Simulation summary

r²SCAN predicts that Cs$_{2}$NaGaH$_{6}$ (Fm$\bar{3}$m) (fixed Cs$_{2}$NaInH$_{6}$ cell) has a ⟨d$_{NN}$⟩ of 2.162 angstrom and an average distance from the Ga site to its 6 nearest neighbors of 1.813 angstrom. r²SCAN predicts that AgCuBr$_{6}$ (P312) has a ⟨d$_{NN}$⟩ of 2.521 angstrom, a unit-cell edge length a of 6.248 angstrom, a c lattice constant of 6.050 angstrom and an average distance from the Br site to its 2 nearest neighbors of 2.590 angstrom. r²SCAN predicts that Hf5Se (C2/m) (on the lattice of Hf5Te) has a ⟨d$_{NN}$⟩ of 3.036 angstrom and an average distance from the Se site to its 12 nearest neighbors of 3.186 angstrom. r²SCAN predicts that TiAuAl (F-43m) (on the lattice of HfAuAl) has a ⟨d$_{NN}$⟩ of 2.706 angstrom and an average distance from the Ti site to its 4 nearest neighbors of 2.706 angstrom. HSE gives MgZn3Se2Te2 (Pm) (on the lattice of CdZn3Se2Te2) a ⟨d$_{NN}$⟩ of 2.547 angstrom and an average distance from the Mg site to its 4 nearest neighbors of 2.661 angstrom. r²SCAN predicts that Pb2GeSi (P3m1) (on the lattice of Sn2GeSi) has a ⟨d$_{NN}$⟩ of 2.565 angstrom and an average distance from the Pb site to its 4 nearest neighbors of 2.738 angstrom. r²SCAN gives zinc-blende Si$_{0.5}$Ge$_{0.5}$ (F$\bar{4}$3m) ((110) biaxial strain, ε$_{∥}$ = +2.4%, ε$_{⊥}$ = 0) a ⟨d$_{NN}$⟩ of 2.428 angstrom, a distance from germanium to the closest atom in its first coordination shell of 2.428 angstrom and a largest Ge–ligand distance in the first coordination shell of 2.450 angstrom. GGA-PBEsol gives BaZnCd (C2/m) (fixed BaZnIn cell) a ⟨d$_{NN}$⟩ of 2.956 angstrom and an average distance from the Cd site to its 4 nearest neighbors of 2.949 angstrom. r²SCAN predicts that HfLuB$_{4}$ (Pmmm) (fixed HfZrB$_{4}$ cell) has a ⟨d$_{NN}$⟩ of 2.039 angstrom and an average distance from the Lu site to its 12 nearest neighbors of 2.541 angstrom. HSE gives anti-ReO3 Cu$_{3}$N ((110) biaxial strain, ε$_{∥}$ = +2.4%, ε$_{⊥}$ = 0) a ⟨d$_{NN}$⟩ of 1.938 angstrom, a distance from nitrogen to the closest atom in its first coordination shell of 1.932 angstrom and a largest N–ligand distance in the first coordination shell of 1.955 angstrom. HSE gives MnAlF$_{5}$ (Immm) ((100) biaxial strain, ε$_{∥}$ = +2.4%, ε$_{⊥}$ = 0) a ⟨d$_{NN}$⟩ of 1.857 angstrom, a distance from fluorine to the closest atom in its first coordination shell of 1.800 angstrom and a largest F–ligand distance in the first coordination shell of 2.082 angstrom. r²SCAN gives La3YAs4 (Cmmm) (on the lattice of La3YSb4) a ⟨d$_{NN}$⟩ of 3.214 angstrom and an average distance from the As site to its 6 nearest neighbors of 3.239 angstrom. r²SCAN gives Y$_{2}$AgGe (Amm2) (fixed Y$_{2}$AgSi cell) a ⟨d$_{NN}$⟩ of 2.893 angstrom and an average distance from the Ge site to its 9 nearest neighbors of 2.999 angstrom. r²SCAN gives WC-type RuB ((10$\bar{1}$0) biaxial strain, ε$_{∥}$ = +2%, ε$_{⊥}$ = 0) a ⟨d$_{NN}$⟩ of 2.201 angstrom, a distance from ruthenium to the closest atom in its first coordination shell of 2.201 angstrom and a largest Ru–ligand distance in the first coordination shell of 2.213 angstrom. r²SCAN predicts that Ga4S4TeSe (Imm2) (remark: doubtful: two programs disagree under PBEsol) has a ⟨d$_{NN}$⟩ of 2.325 angstrom. HSE predicts that beta-PtO$_{2}$ (Pnnm) (uniaxial [001] strain of -4.5%, laterally clamped) has a ⟨d$_{NN}$⟩ of 1.968 angstrom, a distance from oxygen to the closest atom in its first coordination shell of 1.968 angstrom and a largest O–ligand distance in the first coordination shell of 1.974 angstrom.